According to HSEsol, the V4MnAl(110) surface in P4/mmm, tetragonal (slab thickness = 8.4 Å) has a density of electronic states g(E) within roughly 0.2 eV on either side of the Fermi level of 0.712 states/eV per atom.
At the HSE06 level, the Ir3Ni7(100) surface in C2/m, monoclinic (slab thickness = 12.6 Å) shows a density of electronic states g(E) within roughly 0.2 eV on either side of the Fermi level of 0.728 states/eV per atom.
At the BLYP level, the NbCo2Ga(110) surface in Fm-3m, cubic (slab thickness = 8.3 Å) shows a density of electronic states g(E) within roughly 0.2 eV on either side of the Fermi level of 0.905 states/eV per atom, a spin polarization near the Fermi level of 4.19 % and a largest atomic spin magnetic moment of 0.363 Bohr magnetons.
According to SOGGA, the (100) surface of WFe2Ni in I-4m2 (3.6 Å film) has a density of electronic states g(E) within roughly 0.2 eV on either side of the Fermi level of 1.383 states/eV per atom, a spin polarization near the Fermi level of -47.21 % and a largest atomic spin magnetic moment of 2.730 Bohr magnetons.